{"formula": "Co4Tb3Ge13", "sg": "No. 223", "xc": "r2SCAN", "formation enthalpy [eV atom⁻¹]": -0.33}
{"formula": "Zn5Ag4Sc2", "sg": "No. 69", "xc": "r2SCAN", "3d orbital population per Sc atom (occupied states)": 2.0, "Sc 3d-band center vs. EF (occupied states) [eV]": -1.56, "4d orbital population per Ag atom (occupied states)": 9.8, "Ag 4d-band center vs. EF (occupied states) [eV]": -5.31, "3d orbital population per Zn atom (occupied states)": 10, "Zn 3d-band center vs. EF (occupied states) [eV]": -7.51}
{"formula": "ZrSc3As4", "sg": "No. 65", "xc": "r2SCAN", "bulk elastic modulus [GPa]": 100}
{"formula": "Al2YBa3O8", "sg": "No. 13", "xc": "r2SCAN", "magnetization [T]": 0.052}
{"formula": "Mg5Pd4Ag", "sg": "P4/mmm", "xc": "r2SCAN", "CIE L*": 86, "CIELAB a*": 6, "b*": 10, "metric chroma C*ab": 12}
{"formula": "Li3Co(BO3)2", "sg": "P-1", "xc": "r2SCAN+U", "mean atoms-in-molecules (AIM) charge on Li [e]": 0.90, "mean atoms-in-molecules (AIM) charge on Co [e]": 1.71, "mean atoms-in-molecules (AIM) charge on B [e]": 2.41, "mean atoms-in-molecules (AIM) charge on O [e]": -1.54}
{"formula": "Ru4ThY3", "sg": "No. 166", "xc": "r2SCAN", "PDOS(EF) of yttrium 4d orbitals per eV per atom of Y": 0.23, "PDOS(EF) of thorium 6d orbitals per eV per atom of Th": 0.24, "PDOS(EF) of thorium 5f orbitals per eV per atom of Th": 0.074, "PDOS(EF) of ruthenium 4d orbitals per eV per atom of Ru": 0.50}
{"formula": "IrCr2Te6", "sg": "No. 12", "xc": "r2SCAN+rVV10", "maximum spin moment within an atomic sphere [Bohr magnetons]": 3.06}
{"formula": "Zn3AuPdRhZr3", "sg": "No. 174", "xc": "r2SCAN", "PDOS(EF) of zirconium 4d orbitals per eV per atom of Zr": 0.87, "PDOS(EF) of rhodium 4d orbitals per eV per atom of Rh": 0.20, "PDOS(EF) of palladium 4d orbitals per eV per atom of Pd": 0.13, "PDOS(EF) of gold 5d orbitals per eV per atom of Au": 0.064, "PDOS(EF) of zinc 3d orbitals per eV per atom of Zn": 0.008}
{"formula": "C10H6O4", "sg": "P21/c", "xc": "r2SCAN+rVV10 shifted to the HSE06 gap", "refractive index extrapolated to infinite wavelength": 1.99, "electronic part of the relative permittivity (εel)": 3.95, "refractive index at 589 nm": 2.30, "optical anisotropy Δn in the long-wavelength limit": 0.789, "optical birefringence at 589 nm": 1.395, "energy at which direct absorption first reaches 1 per micrometre [eV]": 2.54}
{"formula": "CuPt2SrSi2", "sg": "No. 164", "xc": "r2SCAN", "formation enthalpy [eV atom⁻¹]": -0.79}
{"formula": "Pd2Ni3Nb", "sg": "No. 65", "xc": "r2SCAN", "formation enthalpy [eV atom⁻¹]": -0.19}
{"formula": "IrCa2N2", "sg": "No. 139", "xc": "r2SCAN", "DOS(EF) (with SOC) [per eV per atom]": 0.40, "cohesive energy with SOC [eV atom⁻¹]": 4.84}
{"formula": "Ba4Zr3TiO12", "sg": "P4/mmm", "xc": "r2SCAN", "stiffness matrix element C11 [GPa]": 317, "stiffness matrix element C12 [GPa]": 89.9, "stiffness matrix element C13 [GPa]": 89.9, "stiffness matrix element C33 [GPa]": 319, "stiffness matrix element C44 [GPa]": 97.5, "stiffness matrix element C66 [GPa]": 97.9}
{"formula": "IrKH2Cl8", "sg": "No. 2", "xc": "r2SCAN+rVV10", "magnetization M [μB per atom]": 0.00}
{"formula": "CrCoRb2Se4", "sg": "No. 70", "xc": "r2SCAN+rVV10", "average electron effective mass [m0]": 3.90}
{"formula": "Ga3AgY2", "sg": "No. 194", "xc": "r2SCAN", "volume-normalised absorption cross-section of a small spherical particle in water over 400–700 nm [μm²/μm³]": 16, "volume-normalised absorption cross-section of a small spherical particle in water over 700–1350 nm [μm²/μm³]": 4.3}
{"formula": "PdYSb", "sg": "No. 186", "xc": "r2SCAN", "formation enthalpy [eV atom⁻¹]": -1.19}
{"formula": "Ir5Ru2Ni2", "sg": "No. 2", "xc": "r2SCAN", "PDOS(EF) of nickel 3d orbitals per eV per atom of Ni": 1.07, "PDOS(EF) of ruthenium 4d orbitals per eV per atom of Ru": 1.16, "PDOS(EF) of iridium 5d orbitals per eV per atom of Ir": 0.91}
{"formula": "Al16Fe3Hf4", "sg": "No. 123", "xc": "r2SCAN", "PDOS(EF) of hafnium 5d orbitals per eV per atom of Hf": 0.43, "PDOS(EF) of iron 3d orbitals per eV per atom of Fe": 0.82, "PDOS(EF) of aluminum 3p orbitals per eV per atom of Al": 0.13}
{"formula": "huntite-type YSc3B4O12", "xc": "r2SCAN", "energy above the convex hull [meV atom⁻¹]": 18, "cohesive energy of the solid [eV atom⁻¹]": 7.03, "calculated density [g/cm3]": 3.53}
{"formula": "KRbCsI3", "sg": "No. 11", "xc": "r2SCAN+rVV10", "5p orbital population per Cs atom (occupied states)": 6.0, "cesium 5p band centre (filled states only, valence band top at zero) [eV]": -7.12, "4p orbital population per Rb atom (occupied states)": 6.0, "rubidium 4p band centre (filled states only, valence band top at zero) [eV]": -9.65, "3p orbital population per K atom (occupied states)": 6.0, "potassium 3p band centre (filled states only, valence band top at zero) [eV]": -12.71}
{"formula": "In4As3S", "sg": "I-42m", "xc": "r2SCAN+rVV10", "Im ε_inter at ħω = 0.5 eV": 11, "Im ε_inter at ħω = 0.75 eV": 2.5, "Im ε_inter at ħω = 1 eV": 1.2, "Im ε_inter at ħω = 1.25 eV": 0.78, "Im ε_inter at ħω = 1.5 eV": 0.38, "Im ε_inter at ħω = 2 eV": 0.35}
{"formula": "C10H12BrNO2", "sg": "No. 4", "xc": "r2SCAN+rVV10", "mean atoms-in-molecules (AIM) charge on C [e]": 0.27, "mean atoms-in-molecules (AIM) charge on H [e]": 0.10, "mean atoms-in-molecules (AIM) charge on O [e]": -1.22, "mean atoms-in-molecules (AIM) charge on N [e]": -1.32, "mean atoms-in-molecules (AIM) charge on Br [e]": -0.08}
{"formula": "ordered In0.5Ga0.5F3", "sg": "No. 148", "xc": "r2SCAN", "bulk elastic modulus [GPa]": 30}
{"formula": "Sn4Ir4Ca3", "sg": "No. 217", "xc": "r2SCAN", "shortest Ir–Sn distance [Å]": 2.52, "shortest Ca–Sn distance [Å]": 3.29}
{"formula": "AlGaAg2Ca", "sg": "No. 44", "xc": "r2SCAN", "3p orbital population per Al atom (occupied states)": 2.5, "Al 3p-band center vs. EF (occupied states) [eV]": -2.83}
{"formula": "PtBa2Se", "sg": "No. 166", "xc": "r2SCAN+rVV10 shifted to the HSE06 gap", "theoretical absorption onset relative to the band gap [eV]": 0.10, "energy at which direct absorption first reaches 10 per micrometre [eV]": 2.44, "α at 589 nm (direct transitions only) [per μm]": 0.00, "ideal solar conversion efficiency of a 0.5 micron thick PV cell without phonon-assisted absorption [%]": 18.7}
{"formula": "Zr4Co3Ga16", "sg": "P4/mmm", "xc": "r2SCAN", "CIE L*": 78, "CIELAB a*": 3, "b*": 2, "metric chroma C*ab": 4}
{"formula": "Ba2Mg4Ga3Al", "sg": "P-4m2", "xc": "r2SCAN", "unscreened plasma energy of the conduction electrons [eV]": 4.37, "lowest principal unscreened plasma frequency [eV]": 3.77, "lowest volume plasmon energy Ep [eV]": 10.83, "αs (opaque sample) [%]": 40, "light transmittance τv of a 10 nm layer [%]": 30, "bandwidth of hyperbolic dispersion [eV]": 0.00}
{"formula": "AgSbTe", "sg": "No. 12", "xc": "r2SCAN+rVV10", "Vzz(Te) [×10²¹ V/m²]": 32.8, "quadrupole asymmetry parameter for tellurium": 0.47}
{"formula": "PaCuGeO", "sg": "P4/nmm", "xc": "HSE06", "theoretical bandgap energy [eV]": 0.00}